Computed values

InPd₆Sb (space group P4/mmm, #123), neutral Sb vacancy, 32-site supercell | r2SCAN | N(E) within ~0.4 eV of E_F 0.670 states/eV per atom
Cd₃MgN₈Ti₄ (space group P1, #1) | HSE06 | calculated bandgap 3.30 eV
BaSr3SeTe3 (space group Amm2) | PET-OMAD-S (machine-learned potential) | bulk modulus B 35 GPa
AgAuSc(100) (space group P4/nmm, #129), 3.5 Å thick | PET-OMat-S (machine-learned potential) | surface energy 1.20 J/m^2
C₂PSnTa₄, thin (112̄0)-oriented layer, ≈8-Å-thick layer, indices in the ordered crystal's lattice basis | r2SCAN | work function 4.21 eV
AuNi₃Sn₆(112̄0) (space group R3̄m, #166), 6.4 Å thick | r2SCAN | surface energy 0.85 J/m^2
CuMg₂Sc₃(110) (space group P4/mmm, #123), 4.6 Å thick | HSE06 | N(E) within ~0.2 eV of E_F 0.579 states/eV per atom
AsNi₂PRh₂ (space group P4mm, #99), Bi dopant on an As site, 1-in-4 replacement | HISS | N(E) within ~0.4 eV of E_F 0.114 states/eV per atom
Co₂Cu₅(112̄0) (space group R3̄m, #166), 5.0 Å thick | LDA | N(E) within ~0.2 eV of E_F 0.653 states/eV per atom | largest single-site spin moment (m_max) 1.794 μ_B
Au₂SnTi (space group P4/mmm, #123), neutral Ti vacancy, pure-element reservoirs, 32-atom supercell | HSE06 (remark: doubtful: it includes the strain energy of another functional's geometry) | E_f 1.06 eV
BaNiSb(001) (space group P2₁3, #198), 13.6 Å thick | HSE06 | N(E) within ~0.2 eV of E_F 0.422 states/eV per atom
Sr4Hf3TiO12 (space group P-1), As substituting for O (site 5 of 6), 1 in 24 | PBEsol | lattice parameter a 5.776 angstrom | b-axis lattice constant 5.806 angstrom | lattice parameter c 8.119 angstrom | average distance from the impurity site to the 2 nearest atoms 2.493 angstrom | relative change in mean atomic volume 4.138 %
BaCeN₂(112̄0) (space group P6₃/mmc, #194), 9.1 Å thick | HSE06 | E_vac − E_CBM 1.05 eV
MgS₃TeZn₃ (space group Pm, #6) | PET-OMat-S (machine-learned potential) | Hill-averaged shear modulus G_H 24.01 GPa | Hill-averaged Young's modulus 63.16 GPa | Poisson's ratio ν_H in the Hill approximation 0.315
AuMg₂Pd₃Zn₁₀ (space group Cm, #8) | HSE06 | atomic volume 15.7 Å³/atom
GaAl3As2Sb2 (space group P3m1), (11-20) surface, 10.4 Å film | MS1 | E_vac − E_CBM 3.83 eV